First-principles data

| Formula | Space group | Theory | Optical absorption coefficient for vertical transitions at a wavelength of 589 nm [per μm] |
|---|---|---|---|
| Cs3O4Rh2 | Cmcm | r2SCAN shifted to the HSE06 gap | 28 |
| Br5ClOs | P-1 | r2SCAN+rVV10 shifted to the HSE06 gap | 29 |
| Ca6O15Rh5 | R32 | r2SCAN shifted to the HSE06 gap | 27 |
| CsNiSe3Th | P-1 | r2SCAN+rVV10 shifted to the HSE06 gap | 9.6 |